Computed values

Formula	Space group	Case	Method	Remark	Energy of substitution [eV]
Ti8C5	R-3m	silicon at the carbon position (Si_{C}) (site 3 of 3), substitution level 1/10	PET-MAD-S 1.6 (machine-learned potential)	-	4.03
CaPd6Bi	P4/mmm	europium at the calcium position (Eu_{Ca}), substitution level 1/4	PET-OMat-S (machine-learned potential)	-	-0.13
Si2C (disilicon carbide)	I41/amd	germanium at the carbon position (Ge_{C}), substitution level 1/10	DFT (LDA)	-	0.65
Ba2Mg3In4Al	P-4m2	cadmium at the indium position (Cd_{In}) (site 3 of 3), substitution level 1/16	PET-MAD-S 1.6 (machine-learned potential)	-	0.49
InSn	P-6m2	gallium at the indium position (Ga_{In}), substitution level 1/18	PET-OMAD-S (machine-learned potential)	-	0.16
Cr2B	I4/mcm	Cu substituting for Cr, 1 in 16	DFT-r2SCAN	-	1.24
TiNb7	I4/mmm	zirconium at the niobium position (Zr_{Nb}) (site 1 of 3), substitution level 1/28	DFT-HSE06	-	0.50
Cd5HgS3Se3	Cm	gallium at the cadmium position (Ga_{Cd}) (site 1 of 5), substitution level 1/15	TM	doubtful: it includes the strain energy of another functional's geometry	0.46
CaF2-type platinum dialuminide	-	gold at the aluminum position (Au_{Al}), substitution level 1/16	r2SCAN+SOC	doubtful	1.58
Ca4NAsTe	Cmcm	P substituting for As, 1 in 4	DFT-HSE06	-	0.33
Sr5Ge2Si	I4/mcm	Pb substituting for Si, 1 in 4	r2SCAN+SOC	doubtful: it includes the strain energy of another functional's geometry	-1.10
YRh7	Fm-3m	Pd substituting for Rh (next to 12 Rh), 1 in 28	revTPSS	-	0.27
PdNiGe	P4/nmm	magnesium at the palladium position (Mg_{Pd}), substitution level 1/8	DFT-r2SCAN	-	1.12
Zr2W2C3	R-3m	iron at the tungsten position (Fe_{W}), substitution level 1/8	DFT-r2SCAN	-	1.17
BeO	P42/mnm	H substituting for O, 1 in 32	MACE-MPA-0+D3(BJ) (machine-learned potential)	-	5.74
VMoPtNi	Pmmm	titanium at the vanadium position (Ti_{V}), substitution level 1/8	SevenNet-l3i5 (machine-learned potential)	-	-0.66